Calculated properties

Within DFT (r2SCAN), W3CrO12 (Cm) is found to have a mass density of 6.017 g cm⁻³, a mean nearest-neighbour distance of 1.756 Å, a lattice angle β of the conventional cell of 90.42 deg and a d_min(O–first shell) of 1.601 Å.

Experiment gives KSmS2 (R-3m) a = 4.107, c = 21.76 Å (α-NaFeO2 type, X-ray diffraction). Within DFT (PBEsol), potassium samarium sulfide (KSmS2) (R-3m, No. 166) is found to have a mass density of 4.003 g cm⁻³, a mean nearest-neighbour distance of 2.888 Å, a cell parameter a of 4.109 Å, a unit-cell edge length c of 21.58 Å and an avg. NN distance at the S site (6 neighbors) of 2.989 Å.

Mg3Cu2In2 intermetallic (R-3m, No. 166) was studied in DFT (r2SCAN), where its mass density equals 5.357 g cm⁻³, its mean nearest-neighbour distance equals 2.717 Å, its cell parameter a equals 4.535 Å, its unit-cell edge length c equals 22.43 Å and its avg. NN distance at the Cu site (11 neighbors) equals 2.908 Å.

Within DFT (PBEsol), MnRhCu6 intermetallic (Fmmm, No. 69) is found to have a mass density of 9.357 g cm⁻³, a mean nearest-neighbour distance of 2.530 Å, a cell parameter a of 5.105 Å, a unit-cell edge length b of 7.208 Å, a unit-cell edge length c of 10.40 Å and an avg. NN distance at the Cu site (12 neighbors) of 2.562 Å.